DFT results

| Compound | Space group | Case | Method | Remark | Result |
|---|---|---|---|---|---|
| wurtzite-phase Al0.75Sc0.25N (0001) layer between two grounded B-terminated ZrB2 (0001) contacts | - | monodomain layer 8 cation planes thick, lower-fraction cation ordered into zigzag chains, abrupt junctions, ZrB2 (AlB2 prototype) strained to be commensurate with the layer | r2SCAN+rVV10 | not checked against measurements | minimum in-plane principal strain applied to the electrode to match the film (positive for tension) 1.4 %; principal strain ε_max of the electrode constrained to the film lattice (negative if compressive) 2.0 % |
| 4H-SiC (P63mc) with Ga on 1.56% of the C sites (7.6×10²⁰ cm⁻³) | - | periodic array of neutral dopants, site beside 4 Si (hexagonal), at the undoped r2SCAN lattice, site symmetry 3m, no spin-orbit coupling | HSE06 on r2SCAN geometries | not checked against measurements; another form is close in energy, and other methods may prefer it | doping-induced shift of the lowest level of the split valence band edge (majority spin) -0.136 eV; spectral wt. (lowest VB-edge sublevel, maj. spin) 79 %; shift due to doping of the second-lowest majority-spin level arising from the splitting of the valence band maximum (VBM) 0.964 eV; spectral weight of the second-lowest VBM-derived level (majority spin) 17 % |
| [Au(H2O)4]³⁺(aq) + C3H2O4²⁻(aq) ⇌ [Au(C3H3O4)(OH)(H2O)2]⁺(aq) + H2O | - | ligand, in any protonation state: malonate | ωB97M-V/C-PCM//B3LYP-D4 with no outer waters | the same calculation in ωB97M-V/SMD missed its lab check | log10 of the stability constant at 25 °C 68.8 |
| bare amorphous InGaZnO4 | - | O atom (in HO2; bonded to O, and to Zn of the surface; accepting an H bond from O) of reacted H2O2 (split into HO2 (on Zn) and H (on O)), coverage 0.86 per nm² | r2SCAN+rVV10 | one small patch, and a learned potential made the glass; other products may be lower | d_O-O 1.47 Å; O–Zn bond length to the surface 1.94 Å; H···A contact length of the accepted hydrogen bond (D = O) 1.73 Å; height above the topmost non-hydrogen atom of the adsorbate-free surface 0.1 Å |
| methyl-functionalized amorphous SiO2 (model of SiOCH) with 2.8 Si-CH3/nm² and 1.4 OH/nm² | - | reaction O-H* + PCl3 → O-PCl2* + HCl, surface cell area 1.45 nm², p = 10 Pa | transition-state theory on optB88-vdW//r2SCAN+rVV10 | not checked against measurements; one patch of a glass that a learned potential made; the slab may have a lower form | Arrhenius activation energy of the gaseous product's desorption step, 250 °C 0.27 eV; log10 k in s⁻¹ for the product desorption step at 250 °C 11.4 |
| OsSi | Pm-3m | Cl on Si's site | DFT (PBEsol) | not checked against measurements | formation energy relative to the most stable Cl site in the extreme Os-rich limit, where a native defect has zero formation energy 0.00 eV; formation energy relative to the most stable Cl site in the extreme Si-rich limit, where a native defect has zero formation energy 1.98 eV; defect formation energy relative to the lowest-energy Cl site, with chemical potentials halfway between their extremes 0.00 eV |
| aqueous [BF3-F]⁻ | - | before any attack on the bond shown by the dash | ωB97M-V/SMD//B3LYP-D4 | - | B(central)–F(leaving) Wiberg index 0.71; central B atomic charge (IAO) 1.15 e; leaving-fluorine IAO charge -0.54 e; HOMO energy level (E_HOMO) -12.629 eV; energy of the lowest unoccupied molecular orbital (which may be diffuse) 0.812 eV |
| layered hexagonal (held flat) AlN with Ca on 12.5% of the cation sites and Hf on 12.5% of the cation sites | - | stress-free, one quasi-random Al36Ca6Hf6N48 cell | r2SCAN+rVV10 | - | average Bader charge per Al atom 2.51 e; average Bader charge per Hf atom 2.35 e; average Bader charge per Ca atom 1.40 e; average Bader charge per N atom -2.35 e |